Calculated properties

With DFT (PBEsol), we obtain for InLi2Tm in Fm-3m, cubic (at the lattice parameters of TmAu2In) a bulk modulus of 34 GPa. With DFT (PBE), we obtain for Pd a bulk modulus of 168 GPa. Experimentally, it has a bulk modulus of 180.8 GPa (fcc). Calculations on Cu2GaInO4 in P2/m, monoclinic with MACE-MPA-0 (machine-learned potential) yield a bulk modulus of 129 GPa. Calculations on CuH12N2O6Si in P-1, triclinic with SevenNet-0+D3(BJ) (machine-learned potential) yield a bulk modulus of 48 GPa.